In the lab, AlN (P63mc) shows a thermal conductivity of 170 W/(m K) (packaging material). With Slack's formula on r2SCAN's elastic constants, we obtain for zincblende AlN a lattice thermal conductivity at room temperature from the Slack model of 120.2 W/(m·K).
With Slack's formula on r2SCAN's elastic constants, we obtain for GaSCl (P213) a lattice thermal conductivity at room temperature from the Slack model of 0.3 W/(m·K).
With Slack's formula on r2SCAN+U's elastic constants, we obtain for PbCu6O8 (Fm-3m) a lattice thermal conductivity at room temperature from the Slack model of 2.0 W/(m·K).
With Slack's formula on r2SCAN+U's elastic constants, we obtain for AlTi(BO3)2 (R-3) a lattice thermal conductivity at room temperature from the Slack model of 21.3 W/(m·K).
With Slack's formula on r2SCAN's elastic constants, we obtain for phenakite-type Be₂GeO₄ a lattice thermal conductivity at room temperature from the Slack model of 5.8 W/(m·K).
With Slack's formula on r2SCAN's elastic constants, we obtain for ScAlO₃ (No. 12) a lattice thermal conductivity at room temperature from the Slack model of 15.9 W/(m·K).
With Slack's formula on r2SCAN's elastic constants, we obtain for Ra2SiO4 (Pnma) a lattice thermal conductivity at room temperature from the Slack model of 1.7 W/(m·K).
Calculations on B₂OS₂ (No. 36) with Slack's formula on r2SCAN's elastic constants yield a lattice thermal conductivity at room temperature from the Slack model of 42.1 W/(m·K).
With Slack's formula on r2SCAN's elastic constants, we obtain for Y₂MnO₅ (No. 12) a lattice thermal conductivity at room temperature from the Slack model of 5.6 W/(m·K).
Calculations on MgTe₂ (No. 58) with Slack's formula on r2SCAN's elastic constants yield a lattice thermal conductivity at room temperature from the Slack model of 2.8 W/(m·K).
Calculations on CrIr₂V₃O₁₂ (No. 44) with Slack's formula on r2SCAN+U's elastic constants yield a lattice thermal conductivity at room temperature from the Slack model of 1.7 W/(m·K).
With Slack's formula on r2SCAN's elastic constants, we obtain for HgGaAlSiAs₄ (No. 82) a lattice thermal conductivity at room temperature from the Slack model of 7.5 W/(m·K).
Calculations on Pt₂TiO₆ (No. 12) with Slack's formula on r2SCAN's elastic constants yield a lattice thermal conductivity at room temperature from the Slack model of 3.3 W/(m·K).
Calculations on Tl2VO3 (P21/m) with Slack's formula on r2SCAN+U's elastic constants yield a lattice thermal conductivity at room temperature from the Slack model of 0.5 W/(m·K).
With Slack's formula on r2SCAN's elastic constants, we obtain for TlLa₂VMo₂O₁₂ (No. 15) a lattice thermal conductivity at room temperature from the Slack model of 0.8 W/(m·K).
With Slack's formula on r2SCAN's elastic constants, we obtain for CoRu₃Sb₉Te₃ (No. 146) a lattice thermal conductivity at room temperature from the Slack model of 10.4 W/(m·K).